When selenium substituting for oxygen in alpha-MoO<sub>3</sub> (on the 4c site with 1 Mo neighbours at a mean 1.67 Å) is calculated with HSE, the nearest-neighbour Se–O distance, charge state +2 is 1.79 Å, the Δr(Se) from the lattice site, q = +2 is 0.52 Å, the nearest-neighbour Se–Mo distance, charge state 0 is 2.16 Å and the Δr(Se) from the lattice site, q = 0 is 0.26 Å. We ran HSE on selenium substituting for oxygen in rhombohedral BaTiO<sub>3</sub> and found that its nearest-neighbour Se–O distance, charge state +4 is 1.76 Å, its Δr(Se) from the lattice site, q = +4 is 1.03 Å, its nearest-neighbour Se–O distance, charge state +2 is 1.86 Å, its Δr(Se) from the lattice site, q = +2 is 0.26 Å, its nearest-neighbour Se–Ti distance, charge state 0 is 2.35 Å and its Δr(Se) from the lattice site, q = 0 is 0.08 Å.